Simulation summary

r²SCAN+rVV10 predicts that a vacuum-separated HfO2 (011) slab containing 8 cation planes and constructed from the non-centrosymmetric orthorhombic structure (space group Pca2_1) (bare surfaces, in-plane lattice vectors optimized, as-cleaved areas, polar c-axis, faces assigned from the as-cleaved polarization) (remark: not checked against measurements; the film left that phase as it relaxed, and what it became depends on the search) has a cation-plane spacing d(7–8), numbered inwards from the face at the positive end of the polarisation of 1.090 Å. r²SCAN+rVV10 gives a vacuum-separated Hf0.5Zr0.5O2 (111) slab containing 8 cation planes and constructed from the non-centrosymmetric orthorhombic structure (space group Pca2_1) (polar axis c, Hf and Zr in alternate planes, in-plane lattice relaxed, with areas as cut, bare) (remark: not checked against measurements) a cation-plane spacing d(7–8), numbered inwards from the face at the positive end of the polarisation of 2.970 Å. r²SCAN+rVV10 gives a vacuum-separated ZrO2 (101) slab containing 8 cation planes and constructed from the non-centrosymmetric orthorhombic structure (space group Pca2_1) (polarization along c, fluorine substituted for oxygen 2:1 on both surfaces, 3 O replaced per surface per 37 Å² cell) (remark: not checked against measurements; it may have no barrier to the lower form; only metastable) a cation-plane spacing d(7–8), numbered inwards from the face at the positive end of the polarisation of 1.877 Å.